{"formula": "cleavage of a bond to H in SiH2N(C(CH3)(NCH3))(CH3)* forming SiHN(C(CH3)(NCH3))(CH3)* and H* on iridium (111)", "xc": "rev-vdW-DF2", "remark": "not checked against measurements", "reaction energy E_rxn, non-interacting separate adsorbates [eV]": -0.82}
{"formula": "a-HfO2 with an OH site density of 6.7 sites/nm²", "case": "reaction O-H* + Ti(NMe2)4 → O-Ti(NMe2)3* + HNMe2 (Ti(NMe2)4 = tetrakis(dimethylamido)titanium), A = 1.19 nm² per cell", "xc": "r2SCAN+rVV10", "remark": "not checked against measurements; one patch of a glass that a learned potential made; other bonds change too", "energy of the adsorbed products relative to the separated reactants [eV]": -2.64, "energy of the separated products relative to the separated reactants [eV]": -1.77, "gaseous product desorption energy [eV]": 0.87}
{"formula": "the reaction CH3C(O)CHCCH* → CH3CCHCCH* + O* on Mo(321)", "xc": "optB88-vdW//rev-vdW-DF2", "remark": "not checked against measurements", "reaction energy E_rxn, non-interacting separate adsorbates [eV]": -1.40}
{"formula": "reaction Ta(HN(CH3)2)(N(CH3)2)2(NH2)* → Ta(N(CH3)2)2(NH2)* + HN(CH3)2* on N-terminated ε-TaN(10-11)", "xc": "rev-vdW-DF2", "remark": "this method puts whole depositions too far uphill", "reaction energy E_rxn, non-interacting separate adsorbates [eV]": -1.05}
{"formula": "reaction SiF2I(a) → SiFI(a) + F(a) on δ-Ni2Si(100), Ni termination, b < a < c axis convention", "xc": "optB88-vdW//rev-vdW-DF2", "remark": "not checked against measurements; a bond is so stretched that an adsorbate may be little more than its pieces; an adsorbate has partly split", "reaction energy E_rxn, non-interacting separate adsorbates [eV]": 0.67}
{"formula": "the reaction Rh(acac)3* → Rh(CH3C(O)CHC(CH2)O)(acac)2* + H* on Rh(111)", "case": "acac: acetylacetonate", "xc": "RPBE//rev-vdW-DF2", "remark": "this method puts whole depositions too far uphill", "reaction energy E_rxn, non-interacting separate adsorbates [eV]": 0.23}
{"formula": "detachment of acac from SiH2 in SiH2OC(CH3)(CHC(CH3)(O))* on Cu(111), with both fragments remaining adsorbed", "case": "acac: acetylacetonate", "xc": "RPBE//rev-vdW-DF2", "remark": "not checked against measurements", "reaction energy E_rxn, non-interacting separate adsorbates [eV]": 0.64}
{"formula": "cyclo[C(CHCH3)CHCHCHCH](a) → cyclo[C(CCH3)CHCHCHCH](a) + H(a) step on a CoSi2(111) slab with Si termination", "xc": "optB88-vdW//rev-vdW-DF2", "remark": "not checked against measurements", "reaction energy E_rxn, non-interacting separate adsorbates [eV]": 0.50}
{"formula": "CHCO* fragmentation step giving CH* + CO* on an Pt(111) slab", "xc": "rev-vdW-DF2", "remark": "not checked against measurements", "reaction energy E_rxn, non-interacting separate adsorbates [eV]": -1.00}
{"formula": "a-SiO2 with an OH site density of 4.1 sites/nm²", "case": "reaction [C7H17NO2Si]H* + Ru(EtCp)2 → [C7H17NO2Si]Ru(EtCp)* + EtCpH (Ru(EtCp)2 = bis(ethylcyclopentadienyl)ruthenium) at a full inhibitor layer of (3-aminopropyl)triethoxysilane (bound by APTES + H* → SiC7H18NO2* + C2H6O; 1.4 per nm²), A = 1.45 nm² per cell", "xc": "ωB97M-V//r2SCAN+rVV10", "remark": "not checked against measurements; one patch of a glass that a learned potential made; the slab has a lower form", "energy of the adsorbed products relative to the separated reactants [eV]": 1.73}
{"formula": "otherwise H-covered Si(001)-2×1", "case": "reaction Cl* + H* → HCl(g) (recombinative desorption) at neighbouring atoms of two dimers in one row (Si-Cl and Sn-H), 2.36 nm² cell", "xc": "r2SCAN+rVV10", "remark": "not checked against measurements", "reaction energy including product desorption [eV]": 2.55, "energy change of reaction up to the adsorbed products [eV]": 2.21, "ΔE_des of the gaseous product [eV]": 0.34}
{"formula": "the reaction SiI3N(CH3)2* → N(CH3)2* + SiI3* on Si-terminated tetragonal WSi2(112)", "xc": "RPBE//rev-vdW-DF2", "remark": "not checked against measurements", "reaction energy E_rxn, non-interacting separate adsorbates [eV]": -1.62}
{"formula": "amorphous Si3N4 with 4.3 NH2 and 4.3 NH per 100 Å² of surface", "case": "reaction N-H* + SiH3(NSi2H6) → N-SiH3* + disilazane, A = 1.16 nm² per cell", "xc": "HSE06-D3(BJ)//r2SCAN+rVV10", "remark": "not checked against measurements; its edge-sharing tetrahedra may be unusually reactive; one patch of a glass that a learned potential made; the slab has a lower form", "energy of the adsorbed products relative to the separated reactants [eV]": -0.97, "energy of the separated products relative to the separated reactants [eV]": -0.35, "gaseous product desorption energy [eV]": 0.62}
{"formula": "surface reaction CH3CNHCH_ads → CH3CNHC_ads + H_ads on single-crystal Ru(10-15)", "xc": "optB88-vdW//rev-vdW-DF2", "remark": "not checked against measurements", "reaction energy E_rxn, non-interacting separate adsorbates [eV]": -0.64}
{"formula": "Si(110) surface with its remaining dangling bonds terminated by H", "case": "reaction F* + H* → HF(g) (recombinative desorption) at two bonded surface atoms (Si-F and Si-H), A = 1.25 nm² per surface cell", "xc": "HSE06-D3(BJ)//r2SCAN+rVV10 with a ωB97M-V cluster correction", "remark": "not checked against measurements", "reaction energy including product desorption [eV]": 3.26, "energy change of reaction up to the adsorbed products [eV]": 2.97, "ΔE_des of the gaseous product [eV]": 0.29}
{"formula": "AlN(0001), with NH2 on three in four of the top Al atoms and NH3 on the rest", "case": "reaction NH2* + Hacac → acac* + NH3 (Hacac = acetylacetone (enol)), 1.00 nm² cell", "xc": "ωB97M-V//r2SCAN+rVV10", "remark": "not checked against measurements; the polar slab has an unscreened field", "energy of the separated products relative to the separated reactants [eV]": 0.59}
{"formula": "otherwise H-capped (0001) surface of the 4H polytype of SiC", "case": "reaction CH3* + H* → CH4(g) (recombinative desorption) at two neighbouring top atoms (Si-CH3 and Si-H), in-plane supercell area of 0.98 nm²", "xc": "r2SCAN+rVV10", "remark": "not checked against measurements", "energy of the separated products relative to the initial state [eV]": 3.02, "reaction energy (to the adsorbed products, before desorption) [eV]": 3.32}
{"formula": "the reaction CH3C(CH)O* → CH3C(C)O* + H* on Co(0001)", "xc": "rev-vdW-DF2", "remark": "not checked against measurements", "reaction energy E_rxn, non-interacting separate adsorbates [eV]": 0.13}
{"formula": "bare NiSi(010), in the setting Pnma, whose b is the shortest axis", "case": "reaction BuSH → C4H9S* + H* (by C-H scission; BuSH = butanethiol), 1.13 nm² cell", "xc": "optB88-vdW//r2SCAN+rVV10", "remark": "not checked against measurements; the slab has a lower form", "energy of the adsorbed products relative to the separated reactants [eV]": -0.18}
{"formula": "dissociation step *CH3C(CH)CH → *CH3CCH + *CH on the (110) facet of RhAl terminated by both Al and Rh", "xc": "r2SCAN+rVV10//rev-vdW-DF2", "remark": "not checked against measurements", "reaction energy E_rxn, non-interacting separate adsorbates [eV]": 0.03}
{"formula": "loss of one H atom from adsorbed AlH(CH3)2F to the surface, forming Al(CH3)2F* and H*, on Al-terminated Al3Ta(110)", "xc": "r2SCAN+rVV10//rev-vdW-DF2", "remark": "this method puts whole depositions too far uphill", "reaction energy E_rxn, non-interacting separate adsorbates [eV]": 0.11}
{"formula": "a-Ta2O5 with an OH site density of 4.7 sites/nm²", "case": "reaction Mo(cht)(CO)3 → Mo(cht)(CO)2* + CO (Mo(cht)(CO)3 = tricarbonyl(cycloheptatriene)molybdenum), A = 1.27 nm² per cell", "xc": "ωB97M-V//r2SCAN+rVV10", "remark": "not checked against measurements; one patch of a glass that a learned potential made; other bonds change too; the slab has a lower form", "energy of the adsorbed products relative to the separated reactants [eV]": -0.78, "energy of the separated products relative to the separated reactants [eV]": -0.32, "gaseous product desorption energy [eV]": 0.46}
{"formula": "amorphous SiCN:H dielectric whose H atomic fraction is 39% (represented by Si36N22C28H54)", "case": "reaction Si-N + HBr → Si-Br + H-N of one molecule with one Si-N bond, lowest-lying among such bonds considered", "xc": "rev-vdW-DF2 on r2SCAN+rVV10 geometries", "remark": "the same calculation in r2SCAN+rVV10 missed its lab check on reaction energies; the glass is a bond-switching model", "reaction energy relative to the gas-phase molecule and the pristine glass (negative = exothermic) [eV]": -1.45}
{"formula": "*AlBr2Cl → *AlBrCl + *Br on the Al/Sc-terminated Al3Sc(111) facet", "xc": "optB88-vdW//rev-vdW-DF2", "remark": "this method puts whole depositions too far uphill", "reaction energy E_rxn, non-interacting separate adsorbates [eV]": -0.19}
{"formula": "fragmentation of surface-bound Ta(cyclo[CCHCHCHCH]) into Ta and cyclo[CCHCHCHCH] adsorbates on silicon-terminated TaSi2(10-12)", "xc": "optB88-vdW//rev-vdW-DF2", "remark": "this method puts whole depositions too far uphill", "reaction energy E_rxn, non-interacting separate adsorbates [eV]": 1.98}
{"formula": "transfer of CH3 from adsorbed Si(CH3)2(OC(CH3)(CHC(CH3)(O))) to the Ni(111) surface to leave adsorbed Si(CH3)(OC(CH3)(CHC(CH3)(O)))", "xc": "rev-vdW-DF2", "remark": "not checked against measurements", "reaction energy E_rxn, non-interacting separate adsorbates [eV]": -0.18}
{"formula": "hydroxylated monoclinic ZrO2(-111), with 4.5 bridging OH per nm²", "case": "reaction O-H* + MoCl5 → O-MoCl4* + HCl at a full inhibitor layer of butylphosphonic acid (bound by BuPO3H2 + OH* → PC4H10O3* + H2O; 4.5 per nm²), less one molecule per cell,, 1.33 nm² cell", "xc": "optB88-vdW//r2SCAN+rVV10", "remark": "not checked against measurements; a surface atom is drawn up, over an unknown barrier; other bonds change too; the reference layer relaxed to a lower form; the separated products may be too high", "energy of the separated products relative to the separated reactants [eV]": -1.10}
{"formula": "the reaction MoO(NH3)Cl2* → MoOCl2* + NH3* on Mo/N-terminated β-Mo2N(001)", "xc": "r2SCAN+rVV10//rev-vdW-DF2", "remark": "this method puts whole depositions too far uphill; the program warned about an electronic state", "reaction energy E_rxn, non-interacting separate adsorbates [eV]": 0.03}
{"formula": "the reaction Ti(N(CH3)2)2Cp(NH)* → Ti(N(CH3)2)2(Cp)* + NH* on N/Ti-terminated TiN(100)", "xc": "optB88-vdW//rev-vdW-DF2", "remark": "this method puts whole depositions too far uphill", "reaction energy E_rxn, non-interacting separate adsorbates [eV]": 0.76}
{"formula": "O2* -> 2 O* on Si-terminated Mo5Si3(110)", "xc": "optB88-vdW//rev-vdW-DF2", "remark": "not checked against measurements", "reaction energy E_rxn, non-interacting separate adsorbates [eV]": -4.46}
{"formula": "reaction TiCpCl* → TiCl* + (Cp)* on Al-terminated γ-TiAl(110)", "xc": "RPBE//rev-vdW-DF2", "remark": "this method puts whole depositions too far uphill; may include the slab's own magnetism", "reaction energy E_rxn, non-interacting separate adsorbates [eV]": 1.27}
{"formula": "scission of surface-bound CH3NCH into surface-bound CH3N and CH on the Al termination of θ-CuAl2(001)", "xc": "r2SCAN+rVV10//rev-vdW-DF2", "remark": "not checked against measurements", "reaction energy E_rxn, non-interacting separate adsorbates [eV]": -1.34}